We ran r²SCAN on the B_Mg defect in tetragonal magnesium difluoride and found that its number of unpaired electrons (q = +1) is 0.0, its number of unpaired electrons (q = 0) is 1, its number of unpaired electrons (q = -1) is 0.0 and its m_loc(B), q = 0, PAW-sphere projection is 0.49 μB. We ran r²SCAN+rVV10 on the etch step *OH + *OH → *O + H2O(g) (H2O forming from OH and a neighbouring OH; once the site has reacted with 2 HBr) on m-ZrO₂(-111), clean surface (surface unit cell of 1.33 nm²) (remark: not checked against measurements; a better way to the gas may need less; a higher saddle may lie on the way; the initial surface may have a lower form; the saddle covers only a later part of the step) and found that its effective activation energy Ea,eff (largest uphill climb from any state to a later one, desorption included) is 2.58 eV. We ran r²SCAN+rVV10//rev-vdW-DF2 on CHCOH* on Ru(10-11) (remark: the same calculation in rev-vdW-DF2 missed its lab check) and found that its binding energy to the surface (negative if bound) is -4.24 eV and its formation energy relative to CH₄(g), H₂O(g) and H₂(g) is 1.75 eV. We ran r²SCAN on interfacial P in the Mo(110)/N-TiN(111) coincidence interface (N-terminated TiN) (one solute per 0.98 nm² of interface, lattice-matched at 14:13 surface cells with a 0.8° twist, mismatch strain of 0.2% and -2.7% taken up by TiN) (remark: not checked against measurements; an idealized interface, with no sites tried inside the TiN; the fracture surfaces are metastable) and found that its surface segregation energy, substitutional solute in bulk Mo to the Mo fracture surface, negative if bound is -2.48 eV. When SiClN(CH₃)₂(ads) → N(CH₃)₂(ads) + SiCl(ads) on Si-terminated t-MoSi₂(112) is calculated with rev-vdW-DF2 (remark: not checked against measurements; the surface itself rearranges), the energy of reaction with all species adsorbed separately is 0.06 eV. When an isolated 0.84 nm thick (100) slab of platinum monosilicide (#62) (12 atomic planes, Si termination top and bottom, bulk-truncated d12(Si–Pt) = 0.96 Å, 300 K, I ∥ [010]) is calculated with PBEsol on rescaled r²SCAN geometries (remark: not checked against measurements), the ballistic conductance per unit width is 5.71 G₀/nm, the ballistic conductance per unit area is 0.527 ×10¹⁵ S/m², the ballistic conductance per area normalized to the bulk value is 1.21 and the (σ/τ)/(σ/τ)_bulk at equal constant τ is 1.24. When antipolar orthorhombic (Pbca) HfO2 with Mg on 3.12% of the cation sites and compensating vacancies on 1.56% of the O sites (clamped to the polar phase's (001) plane at -3% biaxial strain, in its own lowest orientation, one quasi-random Hf31MgO63 cell) is calculated with LDA (remark: not checked against measurements), the energy relative to the polar orthorhombic Pca2_1 film is -90.2 meV per formula unit. We ran r²SCAN+rVV10 on the reaction O-H* + HfCp2Me2 → O-Hf(C5H5)Me2* + CpH (HfCp2Me2 = bis(cyclopentadienyl)dimethylhafnium) on amorphous Ta2O5 with 4.7 OH per nm² (1.27 nm² cell) (remark: this method missed its lab check on barriers; one patch of a glass that a learned potential made; the slab has a lower form) and found that its activation barrier from the adsorbed state is 1.42 eV and its ΔE‡ relative to the separated reactants is 0.03 eV. We ran DD-r²SCAN on the Os_Ge defect in diamond-cubic germanium (spin magnetic moments of 0 and 1 μB in charge states 0 and -1, respectively) (remark: one charge would lose its carrier to a band; from an extrapolated curve; such barriers missed their lab check, and real ones can be far lower) and found that its classical activation energy for electron capture at charge 0, from the CC diagram is 0.04 eV, its non-radiative electron-capture barrier by Marcus theory, starting from charge state 0 is 0.04 eV, its height of the crossing point above the initial-state minimum in the configuration coordinate diagram, hole capture at q = -1 is 1.56 eV and its Marcus activation energy for hole capture by the defect in charge state -1 is 1.53 eV. When a Zn atom (bonded to 4 O; 2.95 Å from the defect) at interstitial H (charge -1; as H on metal; nearest metals In at 1.9 Å, In at 1.9 Å, Ga at 2.7 Å, Zn at 3.0 Å and Zn at 3.0 Å) in amorphous phase of In-Ga-Zn-O with 3:1:1 cation stoichiometry is calculated with LAK on r²SCAN geometries (remark: such values missed their lab check; a learned potential made the glass; usually not the lowest form at this charge; includes a lasting rearrangement of the glass), the nuclear quadrupole coupling constant C_Q of ⁶⁷Zn is 15.4 MHz. We ran r²SCAN with semicore states on an O atom (bonded to 1 In and 2 Ga at 1.85 to 2.09 Å) in amorphous ternary oxide containing indium and gallium in a mole ratio of 1 to 1 (pristine, quenched model 1) (remark: such values missed their lab check; a learned potential made the glass; the sign means little, as η is near 1) and found that its ¹⁷O quadrupole coupling C_Q (eQV_zz/h) is 2.71 MHz. We ran scalar-relativistic LDA on an isolated pair of neutral Ga and Ir atoms (lowest electronic state found, relative to the separate atoms) (remark: not checked against measurements) and found that its interatomic potential energy U(r) at r = 0.35 Å is 8246.9 eV, its interatomic potential energy U(r) at r = 0.4 Å is 5609.1 eV, its interatomic potential energy U(r) at r = 0.45 Å is 3947.1 eV, its interatomic potential energy U(r) at r = 0.5 Å is 2833.6 eV, its interatomic potential energy U(r) at r = 0.6 Å is 1481.8 eV and its interatomic potential energy U(r) at r = 0.7 Å is 809.5 eV. We ran transition-state theory on r²SCAN+rVV10 on the reaction O-H* + MoO2Cl2 → O-MoO2Cl* + HCl (first ligand exchange) on Si0.5Ge0.5(100), with OH on each dimer's Si and H on its Ge, on alternate sides of the row (1.22 nm² cell) (remark: this method missed its lab check on barriers; one random arrangement of the alloy) and found that its log10 of the rate coefficient in s⁻¹ for crossing the barrier out of the adsorbed state at 300 °C is 8.1 and its log10 of the rate coefficient in s⁻¹ for crossing the barrier out of the adsorbed state at 400 °C is 8.8. We ran HSE06-D3(BJ)//r²SCAN+rVV10 with a CCSD(T) cluster correction on the etch step H(g) → H (on its neighbour Si), with none of the surface's bonds parted (the first reaction of H• near the Si-Si back bond of (*Si)3SiCl) on Si(111), with one Cl on each top Si atom (1.15 nm² cell) (remark: this method missed its lab check on barriers; another bond may react more easily; semilocal DFT tends to lower or remove radicals' barriers; the saddle may be that of another motion) and found that its activation energy from the adsorbed state is 0.26 eV, its saddle-point energy relative to the separated reactants is 0.25 eV, its transition-state energy relative to the final state, ETS − EFS is 0.37 eV and its overall activation barrier (maximum energy increase from any state to a subsequent one) is 0.26 eV. When the reaction MnOCl(g) + e⁻ → MnCl⁺(g) + O⁻(g) + e⁻ is calculated with ωB97M-V//ωB97X-D3(BJ) (remark: not checked against measurements; spin-contaminated), the thermodynamic threshold (T = 0 K) is 10.33 eV. When a surface O atom (bonded to 4 Al; 2.2 Å below the surface's top heavy atom; one of 21 alike) of hydroxylated α-Al₂O₃(0001) surface with 15.3 bridging OH groups per nm² is calculated with r²SCAN on r²SCAN+rVV10 geometries, the O Bader charge (ground state) is -1.67 e, the q_Bader(O) with the core hole (hole charge included) is -0.96 e and the highest minus lowest initial-state O 1s core-level shift (CLS) among like atoms is 0.06 eV. We ran HSE06+D3(BJ)//r²SCAN+rVV10 on the Co_6 cluster on a 1T-PtSe₂ monolayer (unreacted on the surface) (remark: the same calculation in r2SCAN+rVV10 missed its lab check; a larger cell may hold a lower, longer shape; rests on an intact structure that is metastable against reacting with the surface; the program warned about an electronic state; the flat form isn't level) and found that its energy of the heaped or upright form less the flat-lying form is 0.10 eV. When the gas-phase dissociative electron attachment e⁻ + TiF2(NH2) → TiF(NH2)⁻ + F is calculated with B2GP-PLYP-D3(BJ)//ωB97X-D3(BJ) (remark: not checked against measurements; spin-contaminated), the thermodynamic threshold (T = 0 K) is 5.93 eV. We ran RPBE//r²SCAN+rVV10 on the reaction ZrBr2* + F* + HBr(g) → ZrBr3* + HF(g) at a top Zr atom (originally bonded to 6 F) on beta-ZrF₄ (-111) (surface unit cell of 1.80 nm²) (remark: not checked against measurements; a state may be metastable) and found that its reaction energy of the ligand's uptake is 0.67 eV. We ran LAK on r²SCAN geometries on an O atom (bonded to 2 Ga and 1 Zn; 3.64 Å from the defect) at interstitial H (charge +1; as a hydroxyl; nearest metals Ga at 2.3 Å, Zn at 2.6 Å, Zn at 2.8 Å, Ga at 3.3 Å and In at 3.5 Å) in amorphous InGaZnO4 of low density (5.24 g/cm³) (remark: such values missed their lab check; a learned potential made the glass) and found that its ¹⁷O quadrupole coupling C_Q (eQV_zz/h) is 4.71 MHz. When interstitial C segregated to the Al₃Sc(111)/WC-structured TaN(0001) interface with Ta termination of the TaN (one solute per 0.87 nm² of interface, lattice-matched at 1:4 surface cells with a 0° twist, mismatch strain of -1.6% and -1.6% taken up by TaN) is calculated with RPBE (remark: the same calculation in r2SCAN missed its lab check; an idealized interface, with no sites tried inside the TaN; a lower, rearranged form isn't counted; the conductor would break within itself first), the change in Griffith work of interfacial separation per solute atom (Rice-Wang, negative if embrittling), solute on the Al₃Sc fracture surface is 0.05 eV. We ran optB88-vdW//rev-vdW-DF2 on the reaction 7/12 TaSi2(s) + SiH3N(CH3)2(g) → 1/4 Si3N4(s) + 17/12 SiC(s) + 7/12 TaC(s) + 9/2 H2(g) (remark: not checked against measurements) and found that its reaction energy (electronic) is -2.08 eV, its Gibbs reaction energy at 200 °C, all gases at 1 bar each is -4.36 eV, its Gibbs reaction energy at 300 °C, all gases at 1 bar each is -4.69 eV and its Gibbs reaction energy at 400 °C, all gases at 1 bar each is -5.03 eV. When a C atom (bonded to 2 H, C and Si) of intact adsorbed Si(nPr)Cl3 on bare, unpassivated (100) TiN (areal coverage of 0.86 per square nanometer) is calculated with r²SCAN ΔSCF on r²SCAN+rVV10 geometries (remark: its lab check passed, but had no case like this; at best metastable, as a reacted form is lower; a bond of the surface opens; the hole is probably overscreened in this small cell), the C 1s XPS peak position on a Fermi-referenced binding-energy scale calibrated with one measured line is 285.12 eV. When N on Se's site next to P on Se's site in 2H-WSe2 (P63/mmc) (2H polytype, at the measured lattice, charge 0) is calculated with r²SCAN (remark: such values missed their lab check, which had only other elements), the W 4f binding energy shift relative to defect-free bulk in the initial-state approximation (single atom 1.5 Å from the defect centre) is 0.00 eV, the W 4f binding energy shift relative to defect-free bulk in the initial-state approximation (single atom 2.7 Å from the defect centre) is 0.06 eV, the W 4f binding energy shift relative to defect-free bulk in the initial-state approximation (single atom 2.8 Å from the defect centre) is -0.26 eV, the initial-state Se 3d core-level binding-energy shift relative to the perfect crystal (single atom 2.8 Å from the defect center, lower value of the 2 inequivalent sites at that distance) is -0.15 eV, the initial-state Se 3d core-level shift (CLS, binding-energy scale) from pristine bulk for one atom in the shell 2.8 Å from the defect center, higher in value of the shell's 2 site classes is -0.02 eV and the Se 3d binding energy shift relative to defect-free bulk in the initial-state approximation (single atom 3.3 Å from the defect centre) is -0.12 eV. We ran r²SCAN on HSE06 geometries on a vacancy of C next to interstitial H in C (Fd-3m) (charge 0, spin 3/2, about C3v symmetry, nucleus: C with 3 C at 1.49 Å, with the most spin, mean of 3 alike) (remark: a state with opposed spins is lower; not HSE06's ground state) and found that its ∫(ρ↑ − ρ↓) dV over the atom's Voronoi cell is 0.652 electrons. When the W_Al defect in YAl₃N₄ (#8) (ordered-alloy cell, site 2a, N coordination number 4, mean interatomic distance to these N atoms 1.96 Å) is calculated with HSE (remark: not converged with the cell's size; spin-orbit coupling matters here, and is left out; less sure for a partly filled d or f shell; a charge may not be stable; the host's gap may be too narrow), the trap level Et − Ev (0/+1) is 2.81 eV and the trap depth Ec − Et (0/+1) is 0.93 eV. We ran HSE06 ΔSCF on r²SCAN+rVV10 geometries on a C atom (in a molecule with no bond to the surface; bonded to 2 H, C and Ru; one of 2 alike) of intact adsorbed (2,4-dimethylpentadienyl)(ethylcyclopentadienyl)ruthenium on OH-terminated α-cristobalite SiO₂(101) bearing 4.9 single Si–OH groups per square nanometer (areal coverage of 0.61 per square nanometer) (remark: its lab check passed, but had no case like this) and found that its BE(C 1s) relative to E_vac of the surface prior to adsorption (single-line experimental calibration) is 289.18 eV. We ran HSE06 on r²SCAN+rVV10 geometries on Pca2_1 HfO₂:(Y,Sc) with 3.12% Y and 3.12% Sc on the cation sublattice and 1.56% charge-compensating V_O on the O sublattice (σ = 0, Hf₃₀YScO₆₃ SQS (one configuration), homogeneous P reversal through Pbcm, O anions traversing the metal planes) and found that its calculated energy gap (at the transition state) is 4.9 eV. We ran LDA on a B1-MgO/B1-BeO (110) superlattice (alternating 2 and 2 cation layers, zero stress, space group P1, pseudocubic axes with a ≤ b) (remark: not checked against measurements; the rock-salt cell is probably only metastable) and found that its average polar shift of Mg in the a direction is 0.000 Å, its average b-axis polar displacement of magnesium atoms is 0.000 Å, its average polar displacement of Mg along c is 0.112 Å and its ionic polarization P_ion (nominal charges) is 90.3 μC/cm2. We ran HSE06 on r²SCAN geometries on a Zn atom (neighbours O at 1.93, 2.09 and 2.12 Å; H at 1.62 Å; nearest metal Zn at 2.94 Å; 1.62 Å from the defect) at an O vacancy holding two H (charge 0; as two H on metals; the missing O was bonded to 1 In, 1 Ga and 2 Zn; nearest metals Ga at 1.9 Å, Zn at 2.1 Å, Zn at 2.1 Å, In at 2.4 Å and Zn at 3.3 Å) in amorphous In-Ga-Zn oxide (In:Ga:Zn = 2:1:3) (remark: such values missed their lab check; a learned potential made the glass) and found that its nuclear quadrupole coupling constant C_Q of ⁶⁷Zn is -28.2 MHz and its asymmetry parameter of the nuclear quadrupole interaction is 0.25. When the isolated neutral Co–Y diatomic system (lowest state found, E(AB) − E(A) − E(B)) is calculated with scalar-relativistic PBE0 (remark: not checked against measurements), the interatomic potential energy U(r) at r = 0.6 Å is 949.7 eV, the interatomic potential energy U(r) at r = 0.7 Å is 530.6 eV, the interatomic potential energy U(r) at r = 0.8 Å is 292.9 eV, the interatomic potential energy U(r) at r = 0.9 Å is 167.0 eV, the interatomic potential energy U(r) at r = 1 Å is 97.62 eV and the interatomic potential energy U(r) at r = 1.1 Å is 57.47 eV. We ran r²SCAN with semicore states on a Zn atom (bonded to 4 O at 1.87 to 2.02 Å) in amorphous In-Ga-Zn oxide (In:Ga:Zn = 1:3:6) (defect-free, quenched sample 4) (remark: such values missed their lab check; a learned potential made the glass; the sign means little, as η is near 1) and found that its nuclear quadrupole coupling constant C_Q of ⁶⁷Zn is 15.7 MHz.